Computed values

We ran r2SCAN-D4/SMD//B3LYP-D4 on the aqueous cleavage of the Si-N bond of Si(NHSiH3)F2-NHSiH3 (a cluster model of silicon nitride) by HF (3 further explicit waters, etchant at 1 mol/L, associative path) (remark: this method missed its lab check) and found that its Gibbs free energy of the fourth transition state (Si-N bond cleavage) relative to the separated reactants at 25 °C is 2.5 kJ/mol.
When Co on Y's site in cubic Y2O3 (Ia-3) (on the Y site with 6 O neighbours at a mean 2.28 Å, net spin 4 μB at charge 0 and 3 μB at charge -1) is calculated with HSE06 hybrid DFT, the total mass-weighted distortion ΔQ (0/-1) is 1.93 amu^½ Å and the maximum displacement of any atom between the q = 0 and q = -1 geometries is 0.25 Å.
When a near-interface Ga-O bond (regular, non-defective) in the HfO2/GaN(0001) stack (0.0 Å into the GaN from interface 1, the Ga face, (0001), of GaN against HfO2, total charge 0, reaction: among the atoms of Ga-O + H2, a step that breaks O-Hf, O-Hf, Hf-O, Hf-O, Hf-H, Hf-O, O-Hf and H-H and forms O-H, O-Hf, Hf-O, O-Hf, Hf-O, Hf-O, Hf-H and Hf-O) is calculated with r2SCAN meta-GGA (remark: one path at one site in one model; may include a change elsewhere in the stack; not checked against measurements), the reaction energy is -0.10 eV.
We ran r2SCAN meta-GGA on a C dopant on a B site in BN (F-43m, no. 216) (net spin 0 μB at charge +1 and 1 μB at charge 0) (remark: one charge is never the lowest (negative U)) and found that its total mass-weighted distortion ΔQ (+1/0) is 1.62 amu^½ Å and its maximum displacement of any atom between the q = +1 and q = 0 geometries is 0.30 Å.
We ran optB86b-vdW on r2SCAN geometries on solute Zn atoms in Ta4N5 (I4/m, no. 87) (rich limits set by the pure elements or spontaneous vacancies, ignoring other compounds) (remark: not checked against measurements) and found that its equilibrium interstitial diffusion activation energy Q in the Ta-rich limit, measured from its lowest-energy site is 5.55 eV and its equilibrium interstitial diffusion activation energy Q in the N-rich limit, measured from its lowest-energy site is 6.83 eV.
When the Zn-F pair (Zn_Ga–F_i) in wurtzite GaN (in its lowest form at each charge) is calculated with HSE06 hybrid DFT (remark: the pair may not be bound; not checked against measurements), the Ω_rel for q = -2 with EF at the valence-band maximum is 11.0 Å^3, the relaxation volume of the defect with charge -2, electron chemical potential at the CBM is -1.2 Å^3, the change in formation energy per unit tensile biaxial strain in the (001) plane for charge state -2 with the Fermi level at the valence band maximum is -172 meV/%, the strain derivative of the defect formation energy for uniaxial stress along [100] (tensile strain positive), charge state -2, EF at the VBM, minimum over defect orientations is -66 meV/% and the upper limit over orientations of the formation energy vs. tensile strain slope, uniaxial stress along [100], charge -2, Fermi energy at the valence band edge is -55 meV/%.
We ran HSE06 + one-dimensional multiphonon theory on the C-Sb pair (C_Si–Sb_Si) in c-Si (net spin 1 μB at charge 0 and 0 μB at charge -1) (remark: such values missed their lab check badly, and real capture can be far faster) and found that its electron capture cross section by direct multiphonon emission at 300 K for the defect in charge state 0 is 4.1e-15 cm², its electron capture cross section by direct multiphonon emission at 150 K for the defect in charge state 0 is 2.8e-15 cm², its electron capture cross section by direct multiphonon emission at 450 K for the defect in charge state 0 is 4.2e-15 cm², its electron capture coefficient Cn at 300 K by direct multiphonon capture, initial charge state 0 is 8.6e-08 cm³/s and its activation energy of the electron capture cross-section near 300 K, charge state 0 is 0.01 eV.
We ran rev-vdW-DF2//r2SCAN+rVV10 on the reaction H2O → OH* + H* (dissociative adsorption) on clean Cu(100) (1.01 nm² cell) (remark: r2SCAN+rVV10 missed its lab check on barriers) and found that its activation energy from the adsorbed state is 0.87 eV, its transition-state energy relative to the separated reactants is 0.53 eV and its Ea,rev is 0.81 eV.
We ran r2SCAN ΔSCF on a Ga atom (neighbours O at 1.83, 1.85, 1.85 and 1.87 Å; nearest metal Ga at 3.02 Å; 2.35 Å from the defect) at interstitial H (charge +1; as a hydroxyl; nearest metals Ga at 2.4 Å, Zn at 2.5 Å, Ga at 3.2 Å, Ga at 3.3 Å and In at 3.4 Å) in amorphous InGaZnO4 (cooled at 270 K/ps) (remark: not checked against measurements; a learned potential made the glass; without the cell's charged background, about 0.2 eV higher per unit of positive charge) and found that its XPS chemical shift ΔEb of the Ga 2p level relative to its mean in the defect-free film is 0.45 eV.
When an O atom (bonded to 1 In, 1 Ga and 2 Zn at 2.00 to 2.15 Å) in amorphous multicomponent oxide with In, Ga and Zn cations in a mole ratio of 1:1:4 (defect-free, quenched sample 6) is calculated with LAK on r2SCAN geometries (remark: such values missed their lab check; a learned potential made the glass), the ¹⁷O C_Q is 2.13 MHz.
When gaseous SiF2(NMe2) (name: (dimethylamido)difluorosilicon) is calculated with G0W0@ωB97X-D3(BJ)//ωB97X-D3(BJ) (remark: not checked against measurements), the vertical ionization energy from occupied level 19 (counted from the HOMO, degenerate levels as one) is 28.5 eV and the vertical ionization energy from occupied level 20 (counted from the HOMO, degenerate levels as one) is 37.1 eV.
When Ni(EtCp) adsorbed on Ni/Si-terminated NiSi(111) precovered with 1.3 (EtCp) per nm² (1.54 nm² cell) is calculated with optB88-vdW//rev-vdW-DF2 (remark: the same calculation in rev-vdW-DF2 missed its lab check on clean surfaces), the formation energy (reference species: Ni(s), CH4(g), H2(g)) is 5.21 eV.
When the Al-F pair (Al_La–F_O) in A-La2O3 (charge +1, on the O site with 6 La at 2.73 Å) is calculated with r2SCAN meta-GGA (remark: such values missed their lab check), the initial-state O 1s core-level shift (CLS) in binding energy vs. pristine bulk, mean over 2 atoms 4.3 Å from the defect centre is 0.04 eV.
We ran r2SCAN ΔSCF on r2SCAN+rVV10 geometries on a C atom (in C8H17Cu2N2; bonded to 2 N and C) of the adsorbed product of the step O-H* + [Cu(iPr-amd)]2 → O-Cu2(iPr-amd)* + HiPr-amd (iPr-amd = N,N'-diisopropylacetamidinato) on hydroxylated α-Al2O3(0001) termination with 15.3 μ-OH/nm² (coverage 0.73 per nm²) (remark: not checked against measurements; the product may have lower forms) and found that its initial-state part of the C 1s shift (relative to C bonded to 2 N and C in gaseous [Cu(iPr-amd)]2) is -0.02 eV.
We ran r2SCAN meta-GGA on N in an interstitial position in ordered Ga0.75Al0.25P (P-43m, no. 215) (an ordered alloy) (remark: this charge state isn't settled) and found that its Bader charge of the N atom in charge state +1 is -2.03 e.
We ran rev-vdW-DF2 on the reaction Mo(C6H6)2* → Mo(C6H6)* + C6H6* on Si-terminated tetragonal MoSi2(112) precovered with 1.2 C6H6 per nm² (1.65 nm² cell) (remark: this method missed its lab check on clean surfaces' barriers; an adsorbed state may be short-lived; the path may rise further; only an estimate, as no saddle converged) and found that its ETS − EIS, with the adsorbed reactant as initial state is 0.03 eV.
We ran HSE06 on r2SCAN geometries on an O atom (bonded to 4 In; 3.13 Å from the defect) at an O vacancy (charge 0; the missing O was bonded to 3 In; nearest metals In at 1.3 Å, In at 1.7 Å, In at 3.4 Å, Zn at 3.5 Å and In at 3.5 Å) in amorphous indium zinc oxide with an atomic In:Zn ratio of 2:1 (remark: such values missed their lab check; a learned potential made the glass; the structure isn't a minimum in HSE06; it may ionize in a larger cell; includes a lasting rearrangement of the glass) and found that its ¹⁷O C_Q is 2.78 MHz.
When an Os dopant on a Ti site in rutile TiO2 (net spin 3 μB at charge +1 and 2 μB at charge 0) is calculated with HISS (remark: depends on the cell's size; such barriers missed their lab check, and real ones can be far lower), the Marcus-theory energy barrier to electron capture, initial charge +1 is 0.06 eV.
We ran r2SCAN ΔSCF on a Re dopant on a Hf site in m-HfO2 (charge +3, atom: Hf with 7 O at 2.03 to 2.29 Å, 4.0 Å from the defect) (remark: such values missed their lab check, which had only other elements; the frozen core may make Hf's shifts 10 to 20% too large) and found that its Hf 4f core-electron binding energy shift (ΔCEBE) relative to the pristine lattice is 0.76 eV, its initial-state Hf 4f binding-energy shift with respect to the pristine crystal is 0.77 eV and its ΔEB(Hf 4f) due to final-state effects (vs. the pristine host) is -0.01 eV.
We ran HSE06 hybrid DFT on the La-Y pair (La_Hf–Y_Zr) in ordered Hf0.5Zr0.5O2 (Pc, no. 7) (polar orthorhombic phase, Hf and Zr in alternate (001) planes, charge -1, spin 1/2, about C1 symmetry, nucleus: Hf with 7 O at 2.07 to 2.20 Å, 2.13 Å from the atom with the most spin) (remark: this charge is never the stable one; the defect's images may have set the spin's place; the isotropic part lacks core polarization) and found that its smallest-magnitude principal value of the ¹⁷⁷Hf hyperfine tensor is -15.1 MHz, its ¹⁷⁷Hf A-tensor eigenvalue of intermediate magnitude is -15.3 MHz and its ¹⁷⁷Hf A-tensor eigenvalue of largest magnitude is -16.6 MHz.
We ran optB88-vdW//rev-vdW-DF2 on CH2CCHNH2 adsorbate on Al/Cu-terminated θ-phase CuAl2(101) (remark: the same calculation in rev-vdW-DF2 missed its lab check on binding energies) and found that its harmonic Gibbs free energy of adsorption at 10 Pa and 200 °C is -0.71 eV, its harmonic Gibbs free energy of adsorption at 10 Pa and 300 °C is -0.41 eV and its harmonic Gibbs free energy of adsorption at 10 Pa and 400 °C is -0.11 eV.
We ran r2SCAN+rVV10 on rescaled r2SCAN geometries on the V_Pt–N complex in PtAl2 (Fm-3m, no. 225) (N next to 4 Al) (remark: not checked against measurements; the lowest interstitial has a host atom off its site, which may take a high barrier to reach; in the undisturbed crystal it would dissolve less, bind to vacancies much more strongly and perhaps move faster) and found that its binding energy of interstitial nitrogen to the vacancy excluding ZPE (positive for attraction) is 1.79 eV and its N–vacancy binding energy (relative to interstitial N, positive for attraction, with r2SCAN ZPE correction) is 1.80 eV.
We ran rev-vdW-DF2 on an ordered monolayer of the phosphonic acid C11H25O3P (R-PO(OH)2 → RPO3H* + ½ H2, R = undecyl) on unfunctionalized NiAl(110) (4.33 molecules per nm², 1 per cell) (remark: this kind of calculation missed its lab check; such tilts were far too large) and found that its chain tilt angle from the surface normal is 37 °.
When a surface N atom (bonded to 2 Si, and to Si of the adsorbate; level with the adsorbate-free surface's top heavy atom) beside reacted SiH4 (split into SiH3 (on N) and H (on Si)) on bare (10-10) face of beta-Si3N4 (coverage 0.76 per nm²) is calculated with r2SCAN ΔSCF on r2SCAN+rVV10 geometries (remark: its lab check passed, but had no case like this; other products may be lower), the binding energy Eb of the nitrogen 1s level with respect to the vacuum level of the surface without adsorbates (calibrated to one measured line) is 403.07 eV, the nitrogen 1s core-electron binding energy shift (ΔCEBE) from the same level in the substrate is -0.44 eV, the N 1s initial-state shift vs. the substrate line is -0.61 eV and the N 1s XPS shift due to final-state effects, measured from the substrate's own peak is 0.17 eV.